Calculated properties

We ran HSE06 on r²SCAN+rVV10 geometries on strontium and germanium co-doped GaN, rocksalt phase, at 4.17% and 4.17% of the cation sites, respectively (stress-free, Ga<sub>44</sub>Sr<sub>2</sub>Ge<sub>2</sub>N<sub>48</sub> SQS supercell, one configuration) (remark: not checked against measurements) and found that its valence band offset relative to the wurtzite phase (anion-aligned) is 0.03 eV and its shift of the conduction band minimum from its wurtzite-phase value, referenced to the anions is -1.34 eV.
When an S atom (bonded to 3 Mo at 2.36 to 2.37 Å; 3.2 Å from the defect's centre; 1.4 Å into the monolayer MoS2 from the other interface) at an S vacancy (charge -2; spin moment 2 μB; 1.6 Å into the monolayer MoS2 from the interface) in a stack of amorphous Al<sub>2</sub>O<sub>3</sub>/monolayer MoS<sub>2</sub> stack is calculated with PBEsol ΔSCF on HSE06+D3(BJ) geometries (remark: atoms' shifts narrowly missed their lab check; one small model of the interface), the S 2p chemical shift due to initial-state effects, relative to the same atom in the defect-free system is -1.17 eV and the final-state (screening) contribution to the S 2p binding energy shift relative to the same atom in the defect-free structure is 0.16 eV.
We ran binary-encounter-Bethe (BEB) theory on G0W0 levels//ωB97X-D3(BJ) on gaseous PHF2 (name: difluorophosphine) (remark: this method missed its lab check) and found that its peak value of the total electron ionisation cross-section Q<sub>ion</sub> is 5.57 Å².
When the band of the symmetric C-H stretch of CH3 bonded to C (one mode per cell) at the reacting site after the step Ge-H* + Hf(NEtMe)4 → Ge-NEtMe* + HfH(NEtMe)3 on Ge(100)-(2×1), with one H on each dimer atom (1.3 nm² cell) is calculated with r²SCAN+rVV10 (remark: the product may have lower forms), the harmonic vibrational frequency is 3020 cm-1, the Morse-corrected vibrational frequency is 2890 cm-1 and the harmonic frequency ω of the deuterated analog (D for H) is 2170 cm-1.
We ran optB86b-vdW on r²SCAN geometries on Rh<sub>N</sub> in Ti<sub>2</sub>N (dititanium nitride) in P4<sub>2</sub>/mnm (remark: not checked against measurements) and found that its Rh impurity formation energy, referenced to bulk Rh and N<sub>2</sub> is 6.94 eV.
When an additional C atom in a-Ta<sub>4</sub>N (not ZPE-corrected, mean across cells) is calculated with PBEsol on rescaled r²SCAN geometries (remark: not checked against measurements; a cell of the glass isn't fully settled; a most stable site has a host atom moved to another place, and a lower one may have been missed; the glass itself settled at a site, which makes this unsure; a learned potential made the glass), the solution energy at the most stable site per atom, relative to diamond is -1.60 eV.
We ran G0W0@ωB97X-D3(BJ)//ωB97X-D3(BJ) on gaseous ZnEt(NCO) (name: ethyl(isocyanato)zinc) and found that its ionisation energy of occupied level 1, counted from the highest, degenerate levels grouped is 10.6 eV.
We ran r²SCAN on As at the coincidence interface of Cu(111) with β-Si3N4(0001) (one solute atom per 0.50 nm², matched at 9:1 surface cells, rotated by 0°, Si3N4 strained by -0.3% and -0.3%) (remark: not checked against measurements; an idealized interface, with no sites tried inside the Si3N4; the conductor would break within itself first; the fracture surfaces are metastable; holds only for this coverage, as the guest rebuilds the face; includes a transfer of charge that parted faces wouldn't have) and found that its free-surface segregation energy, solute on the Si<sub>3</sub>N<sub>4</sub> fracture surface, referenced to a substitutional site in bulk copper (negative if bound) is -0.58 eV.
We ran rev-vdW-DF2 on the reaction Co(tmeda)Cl2* → Co(tmeda)Cl* + Cl* on Si-terminated CoSi2(111) precovered with 5.4 CH3 per nm² (1.49 nm² cell, tmeda: tetramethylethylenediamine) (remark: this method missed its lab check on clean surfaces' barriers; the surface itself rearranges; the barrier may be too low, as DFT didn't follow the whole path; any barrier to entering the layer is left out) and found that its transition-state energy referenced to the vapor-phase reactant is -2.08 eV.
We ran RPBE on PdSi in Pnma (MnP-type structure, axes b < a < c, in shear on (001) along [010], other stresses relaxed) (remark: past the first instability in r2SCAN) and found that its τ<sub>true</sub>(γ = 17.5%) is 6.58 GPa, its τ<sub>true</sub>(γ = 21%) is 6.88 GPa, its τ<sub>true</sub>(γ = 24.5%) is 7.33 GPa, its τ<sub>true</sub>(γ = 25.8%) is 7.43 GPa, its τ<sub>true</sub>(γ = 28%) is 7.25 GPa and its τ<sub>true</sub>(γ = 31.5%) is 0.55 GPa.
We ran HSE06 ΔSCF on r²SCAN+rVV10 geometries on an O atom (in H3OSi; bonded to H and Si, and to Hf of the surface) of the adsorbed product of the step O-SiH2(NHtBu)* + H2O → O-SiH2(OH)* + tBuNH2 (earlier: SiH2(NHtBu)2 binds at O-H and loses NHtBu as tBuNH2) on (-111)-oriented monoclinic HfO<sub>2</sub> after surface hydroxylation (2.3 × 10¹⁴ terminal and 2.3 × 10¹⁴ bridging OH groups/cm²) (adsorption density 0.76 nm⁻²) (remark: not checked against measurements; the product may have lower forms) and found that its O 1s binding energy shift relative to O bonded to 2 H in gas-phase H<sub>2</sub>O is -1.99 eV.
We ran r²SCAN+rVV10 on the reaction Zr* + F* + Hacnac(g) → Zr(acnac)* + HF(g) (acnac = 4-iminopent-2-en-2-olate) at the added Zr atom (originally bonded to 6 F) on β-phase ZrF<sub>4</sub>(100) with a single added ZrF<sub>4</sub> unit (1.54 nm² slab cell) (remark: not checked against measurements) and found that its reaction energy of ligand uptake is -0.76 eV.